DFT results

Crystal & Space group & Case & Method & Remark & ⁹¹Zr isotropic hyperfine coupling constant [MHz] \\
\hline
monoclinic zirconia & P21/c, monoclinic & germanium–magnesium complex (Ge_Zr–Mg_Zr), charge -1, spin 1/2, about C1 symmetry, nucleus: Zr with 7 O at 2.04 to 2.29 Å, 6.69 Å from the atom with the most spin & HSE06 hybrid DFT & this charge is never the stable one; the isotropic part is numerically unsure by about 3 MHz; the isotropic part lacks core polarization & -1.07 \\